{"formula": "TaGaNbOx glass (Ta:Ga:Nb = 52:35:13)", "xc": "r2SCAN+rVV10", "remark": "a learned potential made the glass; this method failed its lab check; its conductivities tend to be low", "Allen-Feldman thermal conductivity (100 K) [W/(m K)]": 0.372, "Allen-Feldman thermal conductivity (150 K) [W/(m K)]": 0.494, "Allen-Feldman thermal conductivity (200 K) [W/(m K)]": 0.578, "Allen-Feldman thermal conductivity (250 K) [W/(m K)]": 0.640, "Allen-Feldman thermal conductivity (400 K) [W/(m K)]": 0.748, "Allen-Feldman thermal conductivity (500 K) [W/(m K)]": 0.784}